Calculated properties

a-SiO2 with an OH site density of 4.1 sites/nm², reaction O-H* + MoF6 → O-MoF5* + HF at a full inhibitor layer of acetylacetone (enol) (bound by Hacac → C5H7O2* + H*; 0.7 per nm²), 1.45 nm² supercell, gas pressure 10 Pa by transition-state theory on rev-vdW-DF2//r2SCAN+rVV10 (remark: not checked against measurements; one patch of a glass that a learned potential made; the slab has a lower form; with estimated vibrations) -> log10 of net reaction events per site per second at 250 °C, disregarding competing reactions -1.9, log10 of net reaction events per site per second at 400 °C, disregarding competing reactions -1.3, log10 of net reaction events per site per second at 550 °C, disregarding competing reactions -0.8
amorphous Si3N4 with 4.3×10¹⁴ cm⁻² NH2 and 4.3×10¹⁴ cm⁻² NH, reaction N-H* + Ru(EtCp)(NC4H4) → N-Ru(EtCp)* + pyrrole (Ru(EtCp)(NC4H4) = (ethylcyclopentadienyl)(pyrrolyl)ruthenium) at a full inhibitor layer of acetic acid (bound by AcOH + NH2* → C2H3O2* + NH3; 4.3 per nm²), less one molecule per cell,, 1.16 nm² supercell, gas pressure 10 Pa by transition-state theory on r2SCAN+rVV10 (remark: not checked against measurements; its edge-sharing tetrahedra may be unusually reactive; one patch of a glass that a learned potential made; the slab has a lower form; with estimated vibrations) -> log10 of net reaction events per site per second at 150 °C, disregarding competing reactions -20.3, log10 of net reaction events per site per second at 250 °C, disregarding competing reactions -15.7, log10 of net reaction events per site per second at 350 °C, disregarding competing reactions -12.6